First-principles data

Compound	Functional	Remark	Result	measured
film of orthorhombic MoO3 (100) on cubic MgO (100)	r2SCAN+rVV10	-	work of separation W_sep 0.36 J m⁻²; shortest interatomic distance across the interface 2.38 Å; interfacial dipole 1.68 eV	-
TiN (001) deposited on baddeleyite-type ZrO2 (001)	r2SCAN+rVV10	this method failed a lab check: a work of adhesion's change between two substrates	work of separation W_sep 1.06 J m⁻²; adhesion energy Wad (capped at twice the metal's surface energy) 1.06 J m⁻²; Young–Dupré contact angle 114 degrees	-
Fm-3m ZrO2(111) on Cmcm InBr(111)	r2SCAN+rVV10	-	work of separation W_sep 0.50 J m⁻²; shortest interatomic distance across the interface 2.27 Å; interfacial dipole -0.08 eV	-
In(101) on VB(111) (CrB structure)	r2SCAN+rVV10	-	work of separation W_sep 2.08 J m⁻²; adhesion energy Wad (capped at twice the metal's surface energy) 1.03 J m⁻²; Young–Dupré contact angle 0 degrees; interfacial separation 2.02 Å	-
film of rhombohedral Cr2O3 (01-12) on hexagonal GaN (11-20)	r2SCAN+rVV10	-	work of separation W_sep 2.93 J m⁻²; shortest interatomic distance across the interface 1.93 Å; interfacial dipole -0.18 eV	-
film of cubic Si (100) on tetragonal CaWO4 (001)	r2SCAN+rVV10	-	work of separation W_sep 0.87 J m⁻²; shortest interatomic distance across the interface 1.78 Å; interfacial dipole 1.63 eV	-
film of orthorhombic Y4C5 (010) on tetragonal InGaSb2 (100) [zincblende (110)]	r2SCAN+rVV10	this method failed a lab check: work of separation	work of separation W_sep 1.76 J m⁻²	-
Co (0001) deposited on diamond-type C (110)	r2SCAN+rVV10	this method failed its lab check	work of separation W_sep 4.58 J m⁻²; adhesion energy Wad (capped at twice the metal's surface energy) 4.58 J m⁻²	Co on C (graphite): work of adhesion = 3.2 J/m² (1773 K, liquid metal, not carbon-saturated, wetting angle)
film of orthorhombic GeSe (100) on cubic BaO (100)	r2SCAN+rVV10	-	work of separation W_sep 0.61 J m⁻²; shortest interatomic distance across the interface 1.79 Å; interfacial dipole 1.70 eV	-
Re(0001) on V-ended SrVO3(001) (cubic perovskite structure)	r2SCAN+rVV10	-	work of separation W_sep 2.10 J m⁻²; adhesion energy Wad (capped at twice the metal's surface energy) 2.10 J m⁻²; Young–Dupré contact angle 110 degrees; interfacial separation 2.10 Å	-
P-3m1 BaMg2Bi2(0001) on Pnnm RuP2(101)	r2SCAN+rVV10	-	work of separation W_sep 1.40 J m⁻²; shortest interatomic distance across the interface 2.52 Å; interfacial dipole -1.47 eV	-
film of orthorhombic SrY2O4 (100) on hexagonal WSe2 (0001)	r2SCAN+rVV10	-	work of separation W_sep 0.39 J m⁻²; shortest interatomic distance across the interface 3.24 Å; interfacial dipole -0.37 eV	-
film of tetragonal NbIr (110) on cubic RuAl (110)	r2SCAN+rVV10	-	work of separation W_sep 5.38 J m⁻²; shortest interatomic distance across the interface 2.38 Å; contact potential difference -0.16 eV	-
film of tetragonal SnO2 (100) on cubic ZnAl2O4 (110)	r2SCAN+rVV10	-	work of separation W_sep 2.15 J m⁻²; shortest interatomic distance across the interface 1.77 Å; interfacial dipole -0.01 eV	-
film of cubic KBr (100) on orthorhombic BaSiO3 (001)	r2SCAN+rVV10	-	work of separation W_sep 0.30 J m⁻²; shortest interatomic distance across the interface 2.71 Å; interfacial dipole 0.35 eV	-
film of orthorhombic Ca2Al2O5 (010) on tetragonal HfO2 (100)	r2SCAN+rVV10	-	work of separation W_sep 2.08 J m⁻²; shortest interatomic distance across the interface 1.75 Å; interfacial dipole 0.38 eV	-